Within transition-state theory on HSE06-D3(BJ)//r2SCAN+rVV10, the etch step (*N)2(*NH)SiF + HF(g) → (*N)2SiF2···*NH2 (HF adding across the Si-N back bond (to *NH)) on β-Si3N4(0001) with 6.0 NH2 and 6.0 NH per nm² (1.50 nm² cell) (remark: r2SCAN+rVV10 missed its lab check on barriers) is found to have a log10 of the reaction rate per free site (s⁻¹) from the gas at 1 Torr and 250 °C of -5.6, a log10 of the reaction rate per free site (s⁻¹) from the gas at 1 Torr and 600 °C of -2.4, a log10 of the surface reaction rate constant in s⁻¹ at 25 °C, from the adsorbed state of -13.1, a log10 of the surface reaction rate constant in s⁻¹ at 250 °C, from the adsorbed state of -2.1 and a log10 of the surface reaction rate constant in s⁻¹ at 600 °C, from the adsorbed state of 3.7.
a single quintuple layer of Al$_{2}$S$_{2}$Se in the α-In$_{2}$Se$_{3}$ type with S-Al-Se-Al-S atomic sheets from the bottom (coherent switching, fixed cell) was studied in GGA-PBEsol (remark: not checked against measurements), where its polarisation reversal barrier equals 36.80 meV per 5-atom cell.
the reaction Co(tmeda)Cl2* → Co(tmeda)Cl* + Cl* on Co/Si-terminated CoSi(100) precovered with 5.1 CH3 per nm² (1.56 nm² cell, tmeda: tetramethylethylenediamine) was studied in rev-vdW-DF2 (remark: this method missed its lab check on clean surfaces' barriers; the barrier may be too high, as the path starts above the reactants' lowest state; the clean surface was searched harder than the layer; it binds differently on the clean surface), where its ΔΔE_TS (covered − clean, each vs. gas phase) equals 2.54 eV.
Within DD-RSH-CAM, Pd on B's site in zinc-blende BP [F-43m] is found to have a spectral width of the emission at T = 300 K (e⁻ capture, initial q = +1) of 0.23 eV.
Within HSE06-D3(BJ)//r2SCAN+rVV10, the reaction O-SiHCl2* + NH3 → O-SiCl2(NH2)* + H2 (co-reactant's ligand exchange; following O-H* + SiHCl3 → O-SiHCl2* + HCl; the grafted Si is bonded to one O of the surface) on α-cristobalite SiO2(101) with 4.9 single silanols per nm² (1.63 nm² cell) (remark: not checked against measurements) is found to have a pre-reaction adsorption energy (negative = energetically favorable) of -0.72 eV, an E(separated products) − E(separated reactants) of -0.68 eV, a reaction energy ΔE at the best site sampled, with reactants and products at infinite separation of -0.80 eV, an E(adsorbed products before desorption) − E(separated reactants) of -0.79 eV and a desorption energy E$_{des}$ of the gaseous product of 0.11 eV.
The etch step F2(g) → F (on a further Ge and a further Ge) + F (on the site's own Ge), with the surface's Ge-Ge parted (the first reaction of F2 near the Ge-Ge back bond of (*Ge)GeF3; once the site has reacted with 2 F2) on Ge(100)-(2×1), with one F on each dimer atom (1.28 nm² cell) was studied in RPBE//r2SCAN+rVV10 (remark: not checked against measurements), where its energy of adsorption before reaction (negative = favourable) equals 0.28 eV and its reaction energy from separated reactants to product equals -4.14 eV.
Within r2SCAN+rVV10, a Cl atom (in Cl2Ga; bonded to Ga, and to Ir of the surface) of reacted GaCl3 (split into Cl2Ga (on Ir) and Cl (on Ir)) on (111) surface of iridium with 25% of its fcc hollows occupied by oxygen in a 2×2 superstructure (surface coverage 0.98 nm⁻²) (remark: other products may be lower) is found to have a d_Cl-Ga of 2.35 Å, a Cl(adsorbate)-Ir(surface) bond distance of 2.43 Å and a height h above the top non-H atom of the adsorbate-free slab of 1.2 Å.
An O atom (bonded to 4 In at 2.13 to 2.35 Å) in In$_{2}$O$_{3}$ in the amorphous state (defect-free quenched configuration #5) was studied in HSE06 on r2SCAN geometries (remark: such values missed their lab check; a learned potential made the glass), where its ¹⁷O quadrupolar coupling constant C_Q equals -1.48 MHz.
Within r2SCAN molecular dynamics, the recoil ejection of F from the surface of reconstructed bare monoclinic HfO$_{2}$(001) with 8.5 nm⁻² of O sites then each taken by 2 F (1.06 nm² slab at 0 K, F launched at 16.88 eV along the outward normal from 2.54 Å below the top atom, 3 bonds to substrate Hf, single run) is found to have a height of the F atom above its initial position at 45.11 fs of 3.51 Å, a height of the F atom above its initial position at 58.26 fs of 4.03 Å, a height of the F atom above its initial position at 72.76 fs of 4.54 Å and a height of the F atom above its initial position at 88.09 fs of 5.05 Å.
Within B3LYP-D4/C-PCM, the transition state in the aqueous cleavage of the Si-O bond of Si(CH2Cl)(CH3)2-OSiH3 (a cluster model of a silylated oxide or low-k film) by water (helped by H3PO4) (3 further explicit waters, etchant at 1 mol/L, direct path with no adduct; at this point: Si-O forms, Si-O breaks and 4 H transfers) is found to have a d(Si–O) for the bond to the leaving group of 2.595 Å, a magnitude of the imaginary frequency ν‡ of 131 1/cm, a r(Si–O, forming) of 1.802 Å and an attack angle relative to the bond to the leaving group of 174 deg.
Within r²SCAN, an O atom (bonded to 4 Zn; 2.83 Å from the defect) at an O vacancy holding one H (charge -1; as H on metal; the missing O was bonded to 4 Zn; nearest metals Zn at 1.8 Å, Zn at 1.8 Å, Zn at 2.0 Å, Zn at 2.2 Å and Ga at 3.1 Å) in a-Ga-Zn-O (cation ratio Ga:Zn = 1:2) (remark: such values missed their lab check; a learned potential made the glass; it may ionize in a larger cell; metals trap two of the electrons, and in HSE06 such forms are almost never as stable as charge +1) is found to have a ¹⁷O quadrupolar coupling constant C_Q of 2.58 MHz and an asymmetry parameter of the nuclear quadrupole interaction of 0.18.
The point defect Hg$_{Ga}$ in cubic GaP (charge 0, spin 1/2, about Cs symmetry, nucleus: Ga with 4 P at 2.34 to 2.37 Å, 2.34 Å from the atom with the most spin, mean of 2 alike) was studied in r2SCAN on HSE06 geometries (remark: probably depends on the cell's size; sensitive to the k-mesh; the isotropic part lacks core polarization; in a test radical the isotropic part was over 25% off the all-electron value), where its isotropic hyperfine parameter a(⁶⁹Ga) equals -27.8 MHz and its dipolar hyperfine coupling T(⁶⁹Ga) (A∥ = A$_{iso}$ + 2T) equals 1.88 MHz.